Calculated properties

ordered Hf₀.₅Ti₀.₅N in P4/mmm, #123, dilute Mn dopant; r²SCAN (remark: it replaces Ti; with a chemical potential of -2.13 eV for the replaced atom); heat of solution with respect to the pure elemental solute: 0.03 eV
tetragonal Cr₂B, dilute As dopant; r²SCAN (remark: it replaces Cr; with a chemical potential of 0.0 eV for the replaced atom); heat of solution with respect to the pure elemental solute: 1.92 eV
Ni2GeSi in P21/m, dilute Ag solute; r²SCAN (remark: it replaces Ge; with a chemical potential of 0.0 eV for the replaced atom); heat of solution with respect to the pure elemental solute: 1.18 eV
ZrCoGa in P-62m, dilute Ba solute; r²SCAN (remark: it replaces Zr; with a chemical potential of -0.87 eV for the replaced atom); heat of solution with respect to the pure elemental solute: 3.14 eV
Ti₈ON₇ in Fm3̄m, #225, dilute Co dopant; r²SCAN (remark: it replaces Ti; with a chemical potential of -1.0 eV for the replaced atom); heat of solution with respect to the pure elemental solute: 2.55 eV
2H-NbSe₂, dilute Ir dopant; r2SCAN+rVV10 (remark: it replaces Nb; with a chemical potential of -2.67 eV for the replaced atom); heat of solution with respect to the pure elemental solute: -1.00 eV
V₃B₂ in P4/mbm, #127, dilute Cu dopant; r²SCAN (remark: it replaces V; with a chemical potential of -0.31 eV for the replaced atom); heat of solution with respect to the pure elemental solute: 1.20 eV
YbPdIn₂ in Cmcm, #63, dilute Ir dopant; r²SCAN (remark: it replaces Pd; with a chemical potential of -1.17 eV for the replaced atom); heat of solution with respect to the pure elemental solute: -0.71 eV